Simulation summary

Task: estimate the DFT-r2SCAN result for Pt on the Si site in ordered Ge<sub>0.25</sub>Si<sub>0.75</sub> (#115) (ordered alloy, 4-fold Si-coordinated 1c site, mean host bond length 2.36 Å) (remark: may be far off, from a poor partition).
Answer: Bader charge of the Pt atom (defect charge +2) -1.64 e, Bader charge of the Pt atom (defect charge +1) -1.75 e, Bader charge of the Pt atom (defect charge 0) -1.87 e and Bader charge of the Pt atom (defect charge -1) -1.97 e